{"formula": "α-cristobalite SiO2(101) with 4.9 single silanols per nm²", "case": "surface O atom (bonded to Si, and to Al of the adsorbate; 0.4 Å below the adsorbate-free surface's top heavy atom) beside the adsorbed product of the step Al-O-H* + Hf(NMe2)4 → Al-O-Hf(NMe2)3* + HNMe2 (earlier: AlMe3 monomer binds at O-H and loses Me as CH4, then H2O replaces the grafted group's Me with OH, releasing CH4 (twice)), coverage 0.61 per nm²", "xc": "r2SCAN on r2SCAN+rVV10 geometries", "remark": "the product may have lower forms", "Bader charge of O (ground state) [e]": -1.62, "Bader charge of O (with the core hole, counting its charge) [e]": -0.89}
{"formula": "4H-silicon carbide", "case": "Hᵢ, 4H polytype, charge -1", "xc": "DFT (r2SCAN)", "distance from H to Si (the nearest Si) [Å]": 1.78, "stretching force constant between H and Si (the nearest Si) [eV/Å²]": 0.3, "distance from H to Si (the 2nd to 4th nearest Si) [Å]": 1.81, "stretching force constant between H and Si (the 2nd to 4th nearest Si) [eV/Å²]": -0.2, "distance from H to C (the 6 nearest C) [Å]": 2.23, "stretching force constant between H and C (the 6 nearest C) [eV/Å²]": 3.3}
{"formula": "amorphous HfO₂ with 6.7 OH/nm²", "case": "reaction O-H* + TiCl4 → O-TiCl3* + HCl, 1.19 nm² cell", "xc": "optB88-vdW//r2SCAN+rVV10", "remark": "not checked against measurements; one patch of a glass that a learned potential made", "reaction energy (from the separated reactants to the adsorbed products) [eV]": -1.55, "reaction energy (from the separated reactants to the separated products) [eV]": -1.27, "desorption energy of the gaseous product [eV]": 0.28}
{"formula": "amorphous InGaZnO4", "case": "O atom (neighbours Ga at 1.84 Å (which has 4 O), Ga at 1.85 Å (3 O), Zn at 1.93 Å (4 O); 3.35 Å from the defect) at an O vacancy holding one H (charge 0; as H on metal; the missing O was bonded to 2 Ga and 1 Zn; nearest metals Zn at 1.8 Å, Ga at 1.9 Å, Ga at 1.9 Å, Zn at 3.2 Å and In at 3.3 Å)", "xc": "HSE06 on r2SCAN geometries", "remark": "a learned potential made the glass; it may ionize in a larger cell; this form is never the stable one in HSE06", "net s spin on the atom (in its PAW sphere) [electrons]": 0.008, "net p spin on the atom (in its PAW sphere) [electrons]": 0.063}
{"formula": "O-precovered Mo(110) (10.7 O per nm²) with adsorbed HCl", "case": "1.12 nm² cell", "xc": "rev-vdW-DF2", "remark": "an adsorbed state may be short-lived; the layer has a lower arrangement that the search missed", "net Bader charge on the adsorbate [e]": 0.05, "work function change on adsorption [eV]": -0.10, "highest harmonic wavenumber of the adsorbate [cm-1]": 2597}
{"formula": "rutile TiO2 with 1 Al for Ti and 1 V for Ti in 16 formula units", "case": "lowest arrangement found, stress-free, space group Cm, the ideal rutile cell's axes a ≤ b", "xc": "PBEsol on r2SCAN+rVV10 geometries", "remark": "this method missed its lab check", "optical permittivity along a": 7.04, "optical permittivity along b": 7.04, "optical permittivity along c": 8.26}
{"formula": "model ruthenium native oxide, disordered RuO₂ on Ru(0001), OH density 3.8 per nm²", "case": "reaction OH* + BuSH → SBu* + H2O (BuSH = butanethiol), 1.57 nm² cell", "xc": "optB88-vdW//r2SCAN+rVV10", "remark": "not checked against measurements; its electronic state is in doubt; one patch of a glass that a learned potential made; other bonds change too", "reaction energy (from the separated reactants to the separated products) [eV]": -0.91, "desorption energy of the gaseous product [eV]": 1.05}
{"formula": "α-alumina", "case": "Znᵢ", "xc": "r2SCAN with HSE06 band edges", "remark": "a lower state may be missing; such peaks were too low in GaN", "emission peak if radiative (hole capture at charge 0) [eV]": 4.94}